First-principles data

We ran r2SCAN, static, by perturbation theory on Ba$_3$TiTa$_4$O$_{15}$ (space group Pc) and found that its static SHG coefficient d for parallel polarizations in the optimal direction is 9.75 pm/V and its static powder SHG coefficient is 5.66 pm/V.